Calculated properties

We ran r²SCAN + T-matrix and Boltzmann transport on the point defect Mn_{i} in cubic gallium arsenide (net charge: +2, unpaired electrons: 5, free-carrier scattering omitted) (remark: this method missed its lab check on dopants that give free carriers; the defect's scattering is probably a little low; leaves out scattering by the defect's spin or reorientation) and found that its critical defect density n_c for a 10% loss of lattice thermal conductivity (LTC) at 300 K is 2.2e+19 cm⁻³ and its critical defect density n_c for a 50% loss of lattice thermal conductivity (LTC) at 300 K is 3.3e+20 cm⁻³.
When the O vacancy in m-zirconia (uncharged defect at a 4-coordinated O site, mean over crystal directions) is calculated with r²SCAN + T-matrix and Boltzmann transport (remark: this method missed its lab check; the host's anharmonic force constants fit less well than usual; a lower structure may have been missed; this charge state may not be the stable one), the critical defect density n_c for a 10% loss of lattice thermal conductivity (LTC) at 300 K is 2.5e+20 cm⁻³.
When Zr on B's site in BN in F-43m (neutral, 1 unpaired electron) is calculated with PBEsol (partly with r²SCAN force constants) + T-matrix and Boltzmann transport (remark: the same calculation in r2SCAN missed its lab check; leaves out scattering by the defect's spin or reorientation; from a small supercell, whose images affect the defect strongly; the force constants are rough; sensitive to a small gap between the defect's levels), the critical defect density n_c for a 10% loss of lattice thermal conductivity (LTC) at 300 K is 2.1e+18 cm⁻³ and the critical defect density n_c for a 50% loss of lattice thermal conductivity (LTC) at 300 K is 3.4e+19 cm⁻³.
When vanadium replacing Zn in wurtzite zinc oxide (charge state +1, 2 unpaired electrons, free-carrier scattering neglected, directionally averaged) is calculated with r²SCAN + T-matrix and Boltzmann transport (remark: this method missed its lab check on dopants that give free carriers; the defect's scattering is probably a little low; leaves out scattering by the defect's spin or reorientation), the critical defect density n_c for a 10% loss of lattice thermal conductivity (LTC) at 300 K is 1.1e+20 cm⁻³.
When the point defect Al_{i} in argutite (germanium dioxide) (charge state +3, free-carrier scattering neglected, directionally averaged) is calculated with HSE06 (partly with r²SCAN force constants) + T-matrix and Boltzmann transport (remark: the same calculation in r2SCAN missed its lab check on dopants that give free carriers; the defect's scattering is probably a little low), the critical defect density n_c for a 10% loss of lattice thermal conductivity (LTC) at 300 K is 1.2e+19 cm⁻³ and the critical defect density n_c for a 50% loss of lattice thermal conductivity (LTC) at 300 K is 1.8e+20 cm⁻³.
When the point defect Ga_{Zn} in sphalerite zinc telluride (q = +1, without phonon-carrier scattering) is calculated with PBEsol (partly with r²SCAN force constants) + T-matrix and Boltzmann transport (remark: the same calculation in r2SCAN missed its lab check on dopants that give free carriers; the defect's scattering is probably a little low), the critical defect density n_c for a 10% loss of lattice thermal conductivity (LTC) at 300 K is 2.1e+20 cm⁻³.
When the point defect Br_{C} in 3C-silicon carbide (q = +1, without phonon-carrier scattering) is calculated with HSE06 (partly with r²SCAN force constants) + T-matrix and Boltzmann transport (remark: the same calculation in r2SCAN missed its lab check on dopants that give free carriers; the defect's scattering is probably a little low; may not be converged in the phonon mesh; from a small supercell, whose images affect the defect strongly), the critical defect density n_c for a 10% loss of lattice thermal conductivity (LTC) at 300 K is 1.6e+18 cm⁻³ and the critical defect density n_c for a 50% loss of lattice thermal conductivity (LTC) at 300 K is 4.3e+19 cm⁻³.
When the point defect Fe_{i} in cubic carbon in Fd-3m (q = +2, without phonon-carrier scattering) is calculated with r²SCAN + T-matrix and Boltzmann transport (remark: this method missed its lab check on dopants that give free carriers), the critical defect density n_c for a 10% loss of lattice thermal conductivity (LTC) at 300 K is 7.4e+17 cm⁻³ and the critical defect density n_c for a 50% loss of lattice thermal conductivity (LTC) at 300 K is 9.4e+18 cm⁻³.